DFT results

| crystal | space group | method | result |
|---|---|---|---|
| Ga5As3Te3 | Pmm2 | r2SCAN+rVV10 | mass per unit volume 5.53 g/cm³; energy relative to the most stable decomposition products 17 meV per atom; cohesion energy 3.29 eV per atom |
| LaPd4P2 | P42/mnm | r²SCAN | mass per unit volume 8.88 g/cm³; energy relative to the most stable decomposition products 56 meV per atom; cohesion energy 4.77 eV per atom; total DOS at the Fermi energy 0.81 per eV per atom |